Computed values

1. hexagonal BN, C–vacancy complex (CB–VB), at the measured lattice, charge 0, spin 1, about Cs symmetry: DD-PBE0 on HSE06 geometries (remark: not fully relaxed) net spin on all the B atoms 0.03 electrons, net spin on all the C atoms -0.01 electrons, net spin on all the N atoms 1.97 electrons